Within LAK on r2SCAN geometries, an O atom (bonded to 2 Ga and 1 Zn; 3.80 Å from the defect) at interstitial H (charge +1; as a hydroxyl; nearest metals Zn at 2.2 Å, In at 2.5 Å, In at 2.6 Å, Ga at 2.6 Å and In at 2.7 Å) in amorphous InGaZnO4 (remark: such values missed their lab check; a learned potential made the glass) is found to have a C_Q (e²qQ/h) of ¹⁷O of 4.39 MHz.